Calculated properties

rev-vdW-DF2//r²SCAN+rVV10 gives the reaction H(g) → H(surface) on Cu(110) + 1.4 H/nm² (adsorbed on the bare surface) (lateral cell area of 0.72 nm²) (remark: r2SCAN+rVV10 missed its lab check) a ΔEr averaged over coverage from 0 to this value of -2.56 eV. r²SCAN+rVV10 gives the reaction 1/2 Cl2(g) → Cl(surface) on Cl/RuAl(110) with 1.0 Cl atoms nm⁻² adsorbed on the originally clean surface (lateral cell area of 1.00 nm²) (remark: this method missed its lab check; r2SCAN+rVV10's magnetism here may be an artefact) a ΔEr averaged over coverage from 0 to this value of -2.48 eV. RPBE//r²SCAN+rVV10 gives the reaction 1/2 H2(g) → H(surface) on Si(110), each top Si atom capped by one H, after adsorption of 9.6 H nm⁻² (lateral cell area of 1.25 nm²) (remark: r2SCAN+rVV10 missed its lab check on metals; a rebuilt layer, which a real surface needn't reach) a ΔEr averaged over coverage from 0 to this value of 0.12 eV and an average reaction energy from 6.4 per nm² to this coverage of 0.20 eV. RPBE//r²SCAN+rVV10 predicts that the reaction NH2(surface) + HF(g) → F(surface) + NH3(g) on rearranged form of amorphous Si3N4 with NH2 and NH, after replacing 1.7 NH2 per nm² by F (1.16 nm² cell) (remark: not checked against measurements; its edge-sharing tetrahedra may be unusually reactive; one patch of a glass that a learned potential made) has a ΔEr averaged over coverage from 0 to this value of -1.13 eV and an average reaction energy from 0.9 per nm² to this coverage of -1.05 eV. rev-vdW-DF2//r²SCAN+rVV10 gives the reaction OH(surface) + HCl(g) → Cl(surface) + H2O(g) on chlorine-modified amorphous HfO2 in which 5.0 out of 6.7 OH per nm² have been substituted by Cl (lateral cell area of 1.20 nm²) (remark: not checked against measurements; a rebuilt layer, which a real surface needn't reach; one patch of a glass that a learned potential made) a ΔEr averaged over coverage from 0 to this value of -0.23 eV and an average reaction energy from 3.3 per nm² to this coverage of 0.05 eV. r²SCAN+rVV10 gives the reaction F(g) → F(surface) on Al(111) + 21.8 F/nm² (adsorbed on the bare surface) (lateral cell area of 0.83 nm²) (remark: this method missed its lab check; a rebuilt layer, which a real surface needn't reach) a ΔEr averaged over coverage from 0 to this value of -5.68 eV. r²SCAN+rVV10 predicts that the reaction HF(g) → HF(surface, split or whole) on Si0.5Ge0.5(100)-(2×1) with one H per dimer atom, after taking up 2.4 HF per nm² (lateral cell area of 1.23 nm²) (remark: this method missed its lab check on metals; a rebuilt layer, which a real surface needn't reach; one random arrangement of the alloy) has a ΔEr averaged over coverage from 0 to this value of -1.43 eV and an average reaction energy from 1.6 per nm² to this coverage of -1.59 eV. rev-vdW-DF2//r²SCAN+rVV10 predicts that the reaction HF(g) → HF(surface, split or whole) on (0001) face of low quartz (SiO2), initially adsorbate-free and closed by Si–O–Si linkages, with HF adsorbed to an areal density of 2.8 nm⁻² (lateral cell area of 1.44 nm²) (remark: not checked against measurements; a rebuilt layer, which a real surface needn't reach) has a ΔEr averaged over coverage from 0 to this value of -1.22 eV and an average reaction energy from 1.4 per nm² to this coverage of -1.12 eV. RPBE//r²SCAN+rVV10 gives the reaction N(surface) + 3 HF(g) → 3 F(surface) + NH3(g) on initially bare TiN(100), after replacing 5.6 N per nm² by 3 F each (lateral cell area of 0.71 nm²) (remark: not checked against measurements; a rebuilt layer, which a real surface needn't reach) a ΔEr averaged over coverage from 0 to this value of -2.85 eV and an average reaction energy from 2.8 per nm² to this coverage of -3.18 eV. rev-vdW-DF2//r²SCAN+rVV10 predicts that the reaction OH(surface) + 1/2 Br2(g) → Br(surface) + 1/2 O2(g) + 1/2 H2(g) on wurtzite ZnO(0001), hydroxylated at 5.6 bridging OH per nm², with Br substituted for 1.8 OH per nm² (lateral cell area of 1.08 nm²) (remark: not checked against measurements; a rebuilt layer, which a real surface needn't reach; the polar slab has an unscreened field) has a ΔEr averaged over coverage from 0 to this value of 0.67 eV.